DFT results

Q: What does r2SCAN give for IrHf6N in P-1?
A: The formation energy from the elements is -0.7 eV atom⁻¹.

Task: estimate the r2SCAN result for Ti2Si2AsSe in P4mm.
Answer: volume 16 Å³/atom

Task: estimate the r2SCAN+U result for NaNp2F8 in C2/m.
Answer: Np 6d orbital occupancy per atom 1.0, band center ε_6d − E_F of occupied Np states -6.32 eV, Np 5f orbital occupancy per atom 3.8, band center ε_5f − E_F of occupied Np states -1.34 eV, F 2p orbital occupancy per atom 5.5 and band center ε_2p − E_F of occupied F states -5.33 eV

Q: What does r2SCAN give for Rh8Mo in I4/mmm?
A: The K_0 is 283 GPa.

Task: estimate the r2SCAN+U+rVV10 result for SnMnGe2Br8 in P-1.
Answer: ΔE_hull 50 meV/atom, crystal density 4.33 g/cc and formation enthalpy with spin-orbit coupling -0.749 eV atom⁻¹

Task: estimate the r2SCAN+rVV10 result for TlRb3Cl6 in P21/c.
Answer: ΔE_hull 0.0 meV/atom, crystal binding energy relative to isolated atoms 3.10 eV atom⁻¹, crystal density 3.65 g/cc and formation enthalpy with spin-orbit coupling -1.818 eV atom⁻¹

Task: estimate the r2SCAN result for Ga2PtHf2 in P4/mbm.
Answer: ⟨q_Bader⟩(Hf) 1.50 e, ⟨q_Bader⟩(Pt) -1.72 e and ⟨q_Bader⟩(Ga) -0.63 e

Q: What does r2SCAN+rVV10 give for Sr2Bi in I4/mmm?
A: The number of electrons outside the atoms per formula unit is 0.32.

Q: What does r2SCAN give for InPt4Gd in F-43m?
A: The ⟨q_Bader⟩(Gd) is 1.72 e, the ⟨q_Bader⟩(Pt) is -0.60 e and the ⟨q_Bader⟩(In) is 0.69 e.

Task: estimate the r2SCAN result for TiAgZn4 in P6/mmm.
Answer: interband part of Im ε(ω) at a photon energy of 0.5 eV 32, interband part of Im ε(ω) at a photon energy of 0.75 eV 27, interband part of Im ε(ω) at a photon energy of 1 eV 30, interband part of Im ε(ω) at a photon energy of 1.25 eV 23, interband part of Im ε(ω) at a photon energy of 1.5 eV 17 and interband part of Im ε(ω) at a photon energy of 2 eV 13

Task: estimate the r2SCAN result for CsNiNp2S4 in Cmcm.
Answer: absolute value of eQV_zz/h at the nickel nucleus 14.0 MHz and Ni NQR frequency ν_NQR (highest line) 7.20 MHz

Q: What does r2SCAN give for Cr8Ga3CuSe16 in P-4m2?
A: The saturation magnetisation μ_0M_s is 0.50 T and the spin polarization at the Fermi level is 77 %.